First-principles data

When TiVO4 (I-4m2) (started as Imm2) is calculated with PBEsol, the mean atomic volume is 10.9 Å^3/atom. As measured, GaN (2H, P63mc) at ambient pressure has a band gap of 3.4 eV. We ran HSE06 on GaN (P63/mmc) (at 10 GPa) and found that its calculated direct gap E_g,dir is 3.230 eV. When Ti5TaAl2C4 (P3m1) (+2.4% biaxial strain in the (0001) plane, other dimensions held) is calculated with revTPSS, the N(E) within ~0.4 eV of E_F is 0.324 states/eV per atom. When PbSrTi2O6 (Amm2) is calculated with revPBE, the mean atomic volume is 14.1 Å^3/atom.